Calculated properties

compound & method & shortest O–Rh bond length between adsorbate and surface [Å] & shortest P–Rh bond length between adsorbate and surface [Å] & O–P bond distance in the adsorbate [Å] \\
\hline
PO(ads) on Rh(211) & rev-vdW-DF2 & 2.35 & 2.33 & 1.54 \\